Simulation summary

According to transition-state theory on optB88-vdW//r2SCAN+rVV10, the reaction N-H* + HfCp2Cl2 → N-Hf(C5H5)2Cl* + HCl (HfCp2Cl2 = dichlorobis(cyclopentadienyl)hafnium) on non-crystalline Si3N4 with 4.3 surface NH2 and 4.3 surface NH per square nanometer (1.16 nm² supercell, gas pressure 10 Pa) (remark: r2SCAN+rVV10 missed its lab check on sticking probabilities; its edge-sharing tetrahedra may be unusually reactive; one patch of a glass that a learned potential made; the adsorbed and transition states count from slightly different forms of the surface; the slab has a lower form) has an activation energy for reaction out of the adsorbed state from the Arrhenius equation at 250 °C of 0.87 eV and a log10[k(250 °C)/s⁻¹] for the adsorbed precursor state reacting of 3.1.